When a bilayer with CaI₂ on top of In2Se3-oct is calculated with r²SCAN+rVV10 with HSE06 band edges (remark: this method failed a lab check: barrier for holes), the valence band offset ΔE_v (positive if lower in the top layer) is 0.206 eV. We ran r²SCAN+rVV10 with HSE06 band edges on AgInTe₂(001) contacted by Zr₉S₂(001) (remark: this method failed a lab check: a barrier's change between two metals on one substrate) and found that its Φ_Bn is 0.601 eV and its Φ_Bp is 0.196 eV. We ran r²SCAN+rVV10 on a film of MoP₂(010) on ScTaO₄(010) (remark: this method failed a lab check: work of separation) and found that its work of separation is 0.503 J m⁻². When a film of Li₃N(11-20) on tetragonal BaTiO₃(100), lattice match 2 is calculated with r²SCAN+rVV10, the work of separation is 2.90 J m⁻², the minimum distance across the interface d_min is 1.78 Å and the interface dipole (ID) is -2.31 eV. We ran HSE06 with spin–orbit coupling on In₀.₃₇₅Ga₀.₆₂₅As₀.₃₇₅P₀.₆₂₅/Al₀.₀₆₂₅Ga₀.₉₃₇₅As, strained to GaAs (001) and found that its conduction band offset ΔE_c (positive if lower in the first layer) is 0.0134 eV, its valence band offset ΔE_v (positive if lower in the second layer) is -0.200 eV, its computed band gap E_g of the first layer is 1.56 eV and its computed band gap E_g of the second layer is 1.37 eV. When a film of LaLuO₃(100) on GaAs(110) is calculated with r²SCAN+rVV10, the work of separation is 1.41 J m⁻², the minimum distance across the interface d_min is 1.89 Å and the interface dipole (ID) is -1.16 eV. We ran r²SCAN+rVV10 on Pm-3m ScPd3(100) on Fm-3m Au(100), fit 2 and found that its work of separation is 3.80 J m⁻², its minimum distance across the interface d_min is 2.83 Å and its contact potential difference Φ(film) − Φ(substrate) is -1.10 eV. We ran r²SCAN+rVV10 on P63mc CdSe(10-10) on Fm-3m PbS(111) and found that its work of separation is 0.519 J m⁻², its minimum distance across the interface d_min is 2.62 Å and its interface dipole (ID) is 1.06 eV. We ran r²SCAN+rVV10 with HSE06 band edges on MgGeAs₂(110) contacted by YPt₃(110) (remark: this method failed a lab check: a barrier's change between two metals on one substrate) and found that its Φ_Bn is 0.971 eV and its Φ_Bp is 0.542 eV. We ran r²SCAN on amorphous SiO2/HfO2 with an oxide layer of 75% Ac and 25% Zr (remark: a learned potential made the glass) and found that its threshold voltage shift is -0.520 V, its thickness added by the inserted layer is 3.19 Å and its per-cation energy referenced to the corresponding crystalline oxide is -0.444 eV. When a Sb₂S₃(100)/AgInSe₂(101) stack is calculated with r²SCAN+rVV10 with HSE06 band edges, the valence band offset ΔE_v (positive if lower in the substrate) is -0.252 eV and the conduction band offset ΔE_c (positive if lower in the substrate) is 0.650 eV. When a PtRe/a-Al₂O₃ stack is calculated with r²SCAN (remark: a learned potential made the glass; this method failed a lab check: effective work function on HfO₂), the effective work function of the metal on the dielectric is 4.88 eV. When a cubic ZnS(110)/OsAs₂(010) stack is calculated with r²SCAN+rVV10 with HSE06 band edges, the valence band offset ΔE_v (positive if lower in the substrate) is -0.815 eV and the conduction band offset ΔE_c (positive if lower in the substrate) is 1.34 eV. When a Sr₃Sn₂O₇(100)/ZnGeAs₂(100) stack is calculated with r²SCAN+rVV10 with HSE06 band edges, the valence band offset ΔE_v (positive if lower in the substrate) is -3.12 eV and the conduction band offset ΔE_c (positive if lower in the substrate) is -0.0147 eV. When the (10-11) surface plane of FeMn₃Si₄ [R3] is calculated with r²SCAN, the surface energy per unit area is 1.8 J m⁻². We ran r²SCAN+rVV10 with HSE06 band edges on a t-HfO₂(001)/Cu₂CdSnS₄(001) stack and found that its valence band offset ΔE_v (positive if lower in the substrate) is -3.84 eV and its conduction band offset ΔE_c (positive if lower in the substrate) is 1.40 eV. We ran r²SCAN+rVV10 on a film of Ho₂O₃(110) on cubic ZnS(110) and found that its work of separation is 1.48 J m⁻², its minimum distance across the interface d_min is 1.93 Å and its interface dipole (ID) is -2.49 eV. We ran r²SCAN on AuRh₂La₄ [I-42d] and found that its enthalpy of formation is -0.8 eV per atom. We ran r²SCAN+rVV10 with HSE06 band edges on P42/mnm IrO2(110) on Fddd Ag2SO4(111) (remark: this method failed a lab check: a barrier's change between two metals on one substrate) and found that its Φ_Bn is 1.48 eV and its Φ_Bp is 1.69 eV. We ran r²SCAN+rVV10 on a film of CdO(100) on SnO₂(100), lattice match 3 and found that its work of separation is 1.26 J m⁻², its minimum distance across the interface d_min is 2.10 Å and its interface dipole (ID) is -2.09 eV. We ran r²SCAN+rVV10 with HSE06 band edges on a NaHoS₂(10-14)/Ag₂BaSnSe₄(100) stack, lattice match 2 (remark: 4f levels left out) and found that its valence band offset ΔE_v (positive if lower in the substrate) is -1.39 eV and its conduction band offset ΔE_c (positive if lower in the substrate) is 0.845 eV. When Ia-3 Mg3P2(100) on Fd-3m Si(100), fit 2 is calculated with r²SCAN+rVV10, the minimum distance across the interface d_min is 2.23 Å and the interface dipole (ID) is -0.531 eV. We ran r²SCAN+rVV10 with HSE06 band edges on P63/mcm Hf5Al3N(10-10) on F-43m BeTe(110) (remark: this method failed a lab check: a barrier's change between two metals on one substrate) and found that its Φ_Bn is 1.49 eV and its Φ_Bp is 0.896 eV. We ran r²SCAN+rVV10 on a film of Ge₂Sb₂Te₅(0001) on cubic GeTe(111) and found that its work of separation is 0.492 J m⁻², its minimum distance across the interface d_min is 3.13 Å and its interface dipole (ID) is -0.231 eV.